Calculated properties

Ga₃Sr₃N₅ [P-1, No. 2] | hybrid DFT (HSE06) | net magnetic moment 0.00 μB/atom
FeNdBa₂O₆ [Fm-3m, No. 225] | r2SCAN+U (remark: 4f moments left out) | net magnetic moment 0.00 μB/atom
VTiZnLiN₄ [I-4, No. 82] | r2SCAN with the gap of HSE06, with independent particles | film's extinction coefficient k at 248 nm 1.51 | film's refractive index n at 248 nm 2.84
LiN [Pnma, No. 62], temperature: 800 | PET-MAD | difference between the largest and the smallest expansion along the cell's axes, from 300 K to 800 K, in dynamics under a universal potential 13.7 10⁻⁶/K
ScAsSe₂S [Pnma, No. 62] | hybrid DFT (HSE06) | complexity factor of the electrons in HSE06 3 | electron mass in HSE06, in the lightest direction 0.28 mₑ | electron mass in HSE06, in the heaviest direction 2.18 mₑ | least vertical distance from the electrons' band to the next, near its edge, in HSE06 0.00 eV | assured complexity factor of the electrons in HSE06 3 | assured density-of-states mass of the electrons in HSE06 1.35 mₑ
Ir₂TaYSb₂ [Pmm2, No. 25] | DFT (r2SCAN) | volume 21.5 Å³/atom
CaScHf4Pt4Cu2Sn5Sb [P3m1] | hybrid DFT (HSE06) | computed least direct gap 0.91 eV
Cu₃Ni₅Mn₂Gd₂ [Cmcm, No. 63], (130)-oriented surface | DFT (r2SCAN) | surface energy 1.79 J/m2
Al₂Pt₂O₅H₂ [P1, No. 1] | a learned potential, on a structure that the potential relaxed and DFT didn't | volume by a learned potential, on a structure that it relaxed and DFT didn't 8.85 Å³ per atom | formation energy by a learned potential, on a structure that it relaxed and DFT didn't -1.901 eV per atom | energy above rivals by a learned potential, on a structure that it relaxed and DFT didn't 99 meV per atom
Ca2Tc6Zn7 [P31m], spin-orbit: if heavy | isotropic Eliashberg theory in r2SCAN | superconducting temperature by isotropic Eliashberg theory 0.4 K
InZnHgAgS₄ [I-4, No. 82] | DFT (r2SCAN) | bulk modulus 64 GPa
tetrairon nitride (Fe₄N) [I4/mmm, No. 139], (001)-oriented surface | DFT (r2SCAN) | surface energy 1.84 J/m2